First-principles data

1. tetragonal BaIr2B2 (I4/mmm), (101)-oriented surface, slab thickness = 3.7 Å: PET-OMat-S (machine-learned potential) surface energy 1.38 J/m²